## 1T-tantalum(IV) sulfide (space group P-3m1)
HSE12s+SOC results
density of states within about 0.4 eV of the Fermi level: 0.401 states/eV per atom

## Fe2AlSi (space group Pm-3m), neutral Si vacancy (site 1 of 2), 32-atom cell
TM results
density of states within about 0.4 eV of the Fermi level: 0.551 states/eV per atom
spin polarisation near the Fermi level: -46.03 %
net spin moment of the cell: 8.122 μB
largest spin moment on one atom: 1.098 μB

## HfTaC2 (space group R-3m)
rSCAN results
density of states within about 0.4 eV of the Fermi level: 0.257 states/eV per atom

## ZnMoNb<sub>2</sub> (space group P4/mmm), substitutional Cu on the Zn site, 25% Cu
BEEF-vdW results
density of states within about 0.4 eV of the Fermi level: 0.619 states/eV per atom

## MgSc6Ir5 (space group Immm)
vdW-DF2 results
density of states within about 0.4 eV of the Fermi level: 0.409 states/eV per atom

## Pt<sub>5</sub>Co<sub>4</sub> (space group I4/mmm), substitutional Ga on the Pt site (next to 8 Co and 4 Pt), 1 in 15
DFT (PBEsol) results
density of states within about 0.4 eV of the Fermi level: 1.037 states/eV per atom
spin polarisation near the Fermi level: -45.06 %
net spin moment of the cell: 26.55 μB
largest spin moment on one atom: 1.880 μB

## TiMoSi3C5 (space group P3m1)
DFT (PBEsol) results
density of states within about 0.4 eV of the Fermi level: 0.337 states/eV per atom

## BiSc<sub>4</sub>AsSe<sub>2</sub> (space group P2/m), neutral Sc vacancy (next to 1 As, 2 Bi and 3 Se), 32-atom cell
DFT (PBEsol) results
density of states within about 0.4 eV of the Fermi level: 0.392 states/eV per atom

## H-phase AlTi<sub>2</sub>N
OFR2 results
density of states within about 0.4 eV of the Fermi level: 0.441 states/eV per atom

## CuIrBa<sub>2</sub>O<sub>6</sub> (space group I4/m)
r2SCAN+D3(BJ) results
remark: not the ground state
density of states within about 0.4 eV of the Fermi level: 0.313 states/eV per atom
spin polarisation near the Fermi level: 50.81 %
largest spin moment on one atom: 1.287 μB

## NbTiZr<sub>2</sub>N<sub>4</sub> (space group P4mm), substitutional Cl on the N site (next to 4 Nb, 1 Ti and 1 Zr), 1 in 16
MS-PBEl results
density of states within about 0.4 eV of the Fermi level: 0.401 states/eV per atom

## Fe3Ge (space group Pm-3m), Sn substituting for Fe, 16.7% Sn
r2SCAN meta-GGA results
density of states within about 0.4 eV of the Fermi level: 0.686 states/eV per atom
spin polarisation near the Fermi level: -47.74 %
net spin moment of the cell: 12.24 μB
largest spin moment on one atom: 2.887 μB

## Fe<sub>6</sub>UGe<sub>6</sub> (space group P6/mmm)
HSE12s results
density of states within about 0.4 eV of the Fermi level: 0.287 states/eV per atom
spin polarisation near the Fermi level: -13.42 %
largest spin moment on one atom: 3.322 μB

## Mn<sub>5</sub>Si<sub>3</sub> (space group P6<sub>3</sub>/mcm), substitutional Cu on the Mn site (15-fold site), 1 in 20
r2SCAN meta-GGA results
density of states within about 0.4 eV of the Fermi level: 0.553 states/eV per atom
spin polarisation near the Fermi level: 0.23 %
largest spin moment on one atom: 3.041 μB

## Al<sub>2</sub>TiLa<sub>3</sub>O<sub>9</sub> (space group Cmmm), neutral La vacancy (site 2 of 2), 30-atom cell
r2SCAN+D3(BJ)-ATM results
density of states within about 0.4 eV of the Fermi level: 0.354 states/eV per atom
spin polarisation near the Fermi level: -23.14 %
net spin moment of the cell: 0.896 μB
largest spin moment on one atom: 0.097 μB

## Y2CdGe2 (space group P4/mbm), Ga substituting for Cd, 1 in 6
DFT (PBEsol) results
density of states within about 0.4 eV of the Fermi level: 0.310 states/eV per atom

## D022 VPd3 (space group I4/mmm), Fe substituting for V, 1 in 8
DFT (PBEsol) results
density of states within about 0.4 eV of the Fermi level: 0.899 states/eV per atom
spin polarisation near the Fermi level: -4.00 %
largest spin moment on one atom: 3.248 μB

## bcc gold, substitutional Ni impurity, 6.25% Ni
rev-vdW-DF2 results
density of states within about 0.4 eV of the Fermi level: 0.425 states/eV per atom

## Ni<sub>9</sub>Hf<sub>2</sub>As (space group P4/mmm)
N12 results
density of states within about 0.4 eV of the Fermi level: 0.428 states/eV per atom

## Pt<sub>7</sub>Mo (space group I4/mmm), neutral Pt vacancy (next to 12 Pt), 40-atom cell
r2SCAN meta-GGA results
density of states within about 0.4 eV of the Fermi level: 1.099 states/eV per atom

## Y5C (space group R-3m)
DFT-LDA results
density of states within about 0.4 eV of the Fermi level: 1.255 states/eV per atom

## Al<sub>3</sub>AuCa<sub>3</sub>Ge<sub>2</sub> (space group P31m)
HSE06 hybrid DFT results
density of states within about 0.4 eV of the Fermi level: 0.142 states/eV per atom

## rhombohedral BaBiO3 (space group R-3), As substituting for O, 1 in 18
DFT (PBEsol) results
density of states within about 0.4 eV of the Fermi level: 0.084 states/eV per atom

## Heusler-type trimanganese silicide, substitutional Li on the Si site, 1 in 8
r2SCAN+rVV10 results
remark: doubtful: the cells may be in different spin or electronic states, so their differences needn't come from the stated change
density of states within about 0.4 eV of the Fermi level: 0.650 states/eV per atom
spin polarisation near the Fermi level: 34.42 %
net spin moment of the cell: 53.56 μB
largest spin moment on one atom: 3.197 μB

## D019 Ir<sub>3</sub>W, substitutional Rh on the Ir site, 1 in 18
DFT-LDA results
density of states within about 0.4 eV of the Fermi level: 0.581 states/eV per atom

## silver trifluoride (AgF<sub>3</sub>) (space group Im-3), substitutional Cl on the F site, 1 in 24
TM results
density of states within about 0.4 eV of the Fermi level: 0.289 states/eV per atom

## GaRhIrTi (space group I-4m2)
rev-vdW-DF2 results
density of states within about 0.4 eV of the Fermi level: 0.306 states/eV per atom

## W3O8 (space group P2/c)
r2SCAN+SOC results
density of states within about 0.4 eV of the Fermi level: 0.383 states/eV per atom

## Al<sub>5</sub>Cu<sub>2</sub>NiRu<sub>6</sub> (space group P4mm), substitutional Fe on the Ru site (site 3 of 6), 16.7% Fe
HSE06 hybrid DFT results
remark: doubtful: the cells may be in different spin or electronic states, so their differences needn't come from the stated change
density of states within about 0.4 eV of the Fermi level: 0.397 states/eV per atom
net spin moment of the cell: 6.117 μB

## Mg3NiIn3Ge2 (space group P31m), neutral Ge-on-Mg antisite, 27-atom cell
HSE06 hybrid DFT results
density of states within about 0.4 eV of the Fermi level: 0.233 states/eV per atom

## RuCo2Ni3Al6 (space group I4mm), neutral Co-on-Ni antisite (site 3 of 3), 24-atom cell
GAM results
density of states within about 0.4 eV of the Fermi level: 0.466 states/eV per atom
spin polarisation near the Fermi level: 0.73 %
net spin moment of the cell: 3.473 μB
largest spin moment on one atom: 0.766 μB

## Ca2Zn2In (space group P4/mbm), Pb substituting for In, 1 in 6
optPBE-vdW results
density of states within about 0.4 eV of the Fermi level: 0.604 states/eV per atom